Calculated properties

When a vanadium atom occupying a Zn lattice site in Hg3 Te4 Zn1 [R3m, rhombohedral] (site fraction 1/4) is calculated with r²SCAN, the net μ$_{spin}$ per cell is 2.926 Bohr magnetons and the highest spin magnetic moment among all atomic sites is 2.626 Bohr magnetons.